Compound, System, Functional, Remark, Result
a bilayer of GaSe-type GaInSe2 (Se-In-Ga-Se from the bottom) on GaSe-type GaInSe2 (Se-Ga-In-Se from the bottom) in AbbA CbbC stacking, "sites lettered from the bottom, anions in capitals", rev-vdW-DF2, not checked against measurements, rigid-layer shear mode frequency 13.0 cm-1; rigid-layer breathing mode frequency 23.0 cm-1
single Nb atom on freestanding graphene with an alternating N/O-substituted divacancy of 4 rim atoms, "where it lands, in a periodic sheet of 70 atoms", r2SCAN+rVV10, -, adatom-side work function 3.73 eV
clean nickel (111) surface, "ordered monolayer of the carboxylic acid C11H5F17O2 (R-COOH → RCOO* + ½ H2, R = 1H,1H,2H,2H-perfluorodecyl), 3.21 molecules per nm², 1 per cell", optB88-vdW on rev-vdW-DF2 geometries, this kind of calculation missed its lab check; such changes were mostly too negative; noisy by about 0.05 eV, change in work function after coating (Δφ) 0.60 eV
atomic H coadsorbed with a pre-existing I adlayer (6.4 atoms nm⁻²) on Al-terminated Al3Ti(110), 1.4 nm² cell, rev-vdW-DF2, the layer has a lower arrangement that the search missed, smallest bond length between H of the adsorbate and Al of the surface 1.84 angstrom; smallest bond length between H of the adsorbate and Ti of the surface 1.85 angstrom
amorphous Hf2Si2O5N2, "reaction Hf-N + H2 → Hf-H + H-N of one molecule with one Hf-N bond, at one 2.46 Å bond picked as typical, with the attacked Hf bonded to 5 O and 3 N, and the leaving N to 1 Si and 3 Hf at angles of 94°, 94° and 127° to the bond", r2SCAN+rVV10, a learned potential made the glass; other bonds change too, zero-point contribution to the energy of reaction (referenced to the isolated molecule and pristine glass) 0.30 eV
O at an interstitial site in amorphous In-Ga-Zn oxide (In:Ga:Zn = 10:1:1 at. ratio), "at a site where it rests at charge 0 as a peroxide ion, with O bonded to In at 2.17 Å, In at 2.21 Å, and O bonded to In at 2.16 Å, In at 2.24 Å, Fermi level at the conduction band minimum, against ½O2", HSE06, "a learned potential made the glass; not checked against measurements, and a related check on crystals missed; one site in one model", defect formation energy E^f[X^q] for q = -2 0.03 eV
a free-standing (-111) film of 6 cation layers cut from monoclinic (P21/c) Hf0.5Zr0.5O2, "Hf and Zr in alternate planes, bare, doped with 2 Lu for Hf and 1 O vacancy per 44 Å² cell, dopants in the second cation layer", one-shot HSE06 on r2SCAN+rVV10 orbitals and geometries, the same calculation in r2SCAN+rVV10 missed its lab check; includes a move of the O vacancy to the surface, "E_seg(Lu) vs. slab center, negative means segregation is favored -0.478 eV per Lu"
Al(acac)(CH3)2 on the Rh(100) surface, acac: acetylacetonate, optB88-vdW//rev-vdW-DF2, the same calculation in rev-vdW-DF2 missed its lab check on binding energies, "G_ads (harmonic), 10 Pa, 200 °C -0.85 eV; G_ads (harmonic), 10 Pa, 300 °C -0.51 eV; G_ads (harmonic), 10 Pa, 400 °C -0.18 eV"
alpha-aluminum oxide, "Si substituting for Al next to Si substituting for Al, charge -1, spin 1/2, about C3 symmetry, nucleus: Al with 6 O at 1.84 to 2.03 Å, 3.16 Å from the atom with the most spin, mean of 3 alike", DD-PBE0 on HSE06 geometries, this charge is never the stable one, ²⁷Al quadrupolar coupling constant 2.50 MHz; ∫(ρ↑ − ρ↓) dV over the atom's Voronoi cell 0.002 electrons
Ga2O3 in the amorphous state, "O atom (bonded to 3 Ga; 3.28 Å from the defect) at interstitial H (charge -1; as a hydroxyl; nearest metals Ga at 2.5 Å, Ga at 2.6 Å, Ga at 3.1 Å, Ga at 3.1 Å and Ga at 3.2 Å)", LAK on r2SCAN geometries, such values missed their lab check; a learned potential made the glass; metals trap two of the electrons; includes a lasting rearrangement of the glass, ¹⁷O quadrupolar coupling constant C_Q 5.92 MHz
antipolar o-Hf0.5Zr0.5O2 (Pbca) with 3.12% anion-site N doping compensated by V_O on 1.56% of O sites, "clamped to the polar phase's (111) plane at +2% biaxial strain, in its own lowest orientation, one quasi-random Hf16Zr16O61N2 cell", HSE06 on r2SCAN+rVV10 geometries, not checked against measurements, "highest occupied level relative to that of the polar Pca2_1 film, aligned at the anions -0.03 eV; conduction-band offset relative to the polar Pca21 film (anion-aligned) -0.05 eV"
otherwise bare GaAs(110), "reaction AsH2C(CH3)3(g) + Cl* → AsHC(CH3)3* + HCl(g) (exchange with a surface group; the molecule's H atom bonds to the surface group's Cl atom, and the rest of the molecule stays on the surface) at a surface Ga atom, a neighbouring As bears H, 1.35 nm² cell", r2SCAN+rVV10, not checked against measurements, "binding energy before reaction (negative if bound) -1.07 eV; overall reaction energy, from separated reactants to separated products 0.79 eV"